Crystal; Space group; System; Functional; Remark; Result
zinc-blende GaP; F-43m; Cr on Ga's site, in its lowest form at each charge; HSE06; not checked against measurements; "(+1/0) charge transition level above the VBM at -1.5% hydrostatic volume change 0.281 eV; (+1/0) charge transition level above the VBM at +1.5% hydrostatic volume change 0.274 eV; charge transition level ε(+1/0) relative to the VBM at -2% biaxial strain in the (001) plane, most favorable defect orientation 0.102 eV; charge transition level ε(+1/0) relative to the VBM at +2% biaxial strain in the (001) plane, most favorable defect orientation 0.067 eV; (+1/0) charge transition level above the VBM at -1% strain under uniaxial stress along [110], most favorable defect orientation 0.202 eV; (+1/0) charge transition level above the VBM at +1% strain under uniaxial stress along [110], most favorable defect orientation 0.190 eV"
alpha-quartz SiO2; -; O_i–Ge_Si, in its lowest form at each charge; HSE06; "the supercell may bias an open shell's anisotropy; not checked against measurements"; "(-1/-2) charge transition level above the VBM at -1.5% hydrostatic volume change 4.344 eV; (-1/-2) charge transition level above the VBM at +1.5% hydrostatic volume change 4.203 eV; Fermi level above E_V at which the stable charge state changes between -1 and -2, with -2% biaxial strain in the (001) plane 4.580 eV; (-1/-2) charge transition level above the VBM at -1% strain under uniaxial stress along [100], most favorable defect orientation 4.349 eV; (-1/-2) charge transition level above the VBM at +1% strain under uniaxial stress along [100], most favorable defect orientation 4.191 eV"
cubic ZnSe; -; In_Zn–Cl_Se, in its lowest form at each charge; HSE06; "the pair may not be bound; not checked against measurements"; "(+2/0) charge transition level above the VBM at -1.5% hydrostatic volume change 1.620 eV; (+2/0) charge transition level above the VBM at +1.5% hydrostatic volume change 1.684 eV; charge transition level ε(+2/0) relative to the VBM at -2% biaxial strain in the (001) plane, most favorable defect orientation 1.475 eV; charge transition level ε(+2/0) relative to the VBM at +2% biaxial strain in the (001) plane, most favorable defect orientation 1.560 eV; (+2/0) charge transition level above the VBM at -1% strain under uniaxial stress along [110], most favorable defect orientation 1.564 eV; (+2/0) charge transition level above the VBM at +1% strain under uniaxial stress along [110], most favorable defect orientation 1.626 eV"
cubic BAs; F-43m; Si on B's site next to a vacancy of B, in its lowest form at each charge; HSE06; not checked against measurements; "(-1/-2) charge transition level above the VBM at -1.5% hydrostatic volume change 1.235 eV; (-1/-2) charge transition level above the VBM at +1.5% hydrostatic volume change 1.227 eV; charge transition level ε(-1/-2) relative to the VBM at -2% biaxial strain in the (001) plane, most favorable defect orientation 1.220 eV; charge transition level ε(-1/-2) relative to the VBM at +2% biaxial strain in the (001) plane, most favorable defect orientation 1.110 eV; (-1/-2) charge transition level above the VBM at -1% strain under uniaxial stress along [110], most favorable defect orientation 1.234 eV; (-1/-2) charge transition level above the VBM at +1% strain under uniaxial stress along [110], most favorable defect orientation 1.211 eV"
monoclinic HfO2; -; Si_Hf–Nb_Hf, in its lowest form at each charge; HSE06; "the supercell may bias an open shell's anisotropy; its two charges lie on unlike sites or axes; not checked against measurements"; "(0/-1) charge transition level above the VBM at -1.5% hydrostatic volume change 4.374 eV; (0/-1) charge transition level above the VBM at +1.5% hydrostatic volume change 4.503 eV; Fermi level above E_V at which the stable charge state changes between 0 and -1, with -2% biaxial strain in the (001) plane 4.278 eV; Fermi level above E_V at which the stable charge state changes between 0 and -1, with +2% biaxial strain in the (001) plane 4.704 eV; defect level E(0/-1) − E_v, uniaxially stressed along [100] to -1% strain 4.398 eV; defect level E(0/-1) − E_v, uniaxially stressed along [100] to +1% strain 4.472 eV"
C; Fd-3m; Al on C's site next to S on C's site, in its lowest form at each charge; HSE06; -; "(0/-1) charge transition level above the VBM at -1.5% hydrostatic volume change 4.542 eV; (0/-1) charge transition level above the VBM at +1.5% hydrostatic volume change 4.468 eV; charge transition level ε(0/-1) relative to the VBM at -2% biaxial strain in the (001) plane, most favorable defect orientation 4.326 eV; charge transition level ε(0/-1) relative to the VBM at +2% biaxial strain in the (001) plane, most favorable defect orientation 3.929 eV; (0/-1) charge transition level above the VBM at -1% strain under uniaxial stress along [110], most favorable defect orientation 4.412 eV; (0/-1) charge transition level above the VBM at +1% strain under uniaxial stress along [110], most favorable defect orientation 4.243 eV"
hafnon (HfSiO4); -; Ti_Hf–P_Si, in its lowest form at each charge; HSE06; "the supercell may bias an open shell's anisotropy; not checked against measurements"; "(0/-1) charge transition level above the VBM at -1.5% hydrostatic volume change 6.033 eV; (0/-1) charge transition level above the VBM at +1.5% hydrostatic volume change 5.735 eV; Fermi level above E_V at which the stable charge state changes between 0 and -1, with -2% biaxial strain in the (001) plane 6.203 eV; Fermi level above E_V at which the stable charge state changes between 0 and -1, with +2% biaxial strain in the (001) plane 5.550 eV; (0/-1) charge transition level above the VBM at -1% strain under uniaxial stress along [100], most favorable defect orientation 5.970 eV; (0/-1) charge transition level above the VBM at +1% strain under uniaxial stress along [100], most favorable defect orientation 5.814 eV"
4H-SiC; P63mc; Sc on Si's site next to Si on C's site, in its lowest form at each charge; HSE06; "its two charges lie on unlike sites or axes; a charge isn't stable at this strain; not checked against measurements"; "(+1/0) charge transition level above the VBM at -1.5% hydrostatic volume change 1.018 eV; (+1/0) charge transition level above the VBM at +1.5% hydrostatic volume change 0.791 eV; Fermi level above E_V at which the stable charge state changes between +1 and 0, with +2% biaxial strain in the (001) plane 0.006 eV; (+1/0) charge transition level above the VBM at +1% strain under uniaxial stress along [100], most favorable defect orientation 0.811 eV"
c-Si; -; N_i–S_Si, in its lowest form at each charge; HSE06; -; "(+1/0) charge transition level above the VBM at -1.5% hydrostatic volume change 1.089 eV; (+1/0) charge transition level above the VBM at +1.5% hydrostatic volume change 1.108 eV; (+1/0) charge transition level above the VBM at -1% strain under uniaxial stress along [110], most favorable defect orientation 1.023 eV"